First-principles data

SrPt3Sn2 (P6/mmm); rSCAN; mean atomic volume 21.3 Å³/atom
Ba2MgCdAu4Zn2 (C222); MACE-MPA-0 (machine-learned potential); heat of formation -0.53 eV per atom